DFT results

With HSE06 on r²SCAN geometries, we obtain for an O atom (bonded to 1 In and 2 Ga; 2.69 Å from the defect) at an O vacancy holding two H (charge 0; as two H on metals; the missing O was bonded to 2 In, 1 Ga and 1 Zn; nearest metals Ga at 1.7 Å, Zn at 2.1 Å, In at 2.5 Å, In at 2.8 Å and Ga at 2.9 Å) in amorphous InGaZnO4 of low density (5.53 g/cm³) (remark: such values missed their lab check; a learned potential made the glass) a C_Q(¹⁷O) of 6.41 MHz.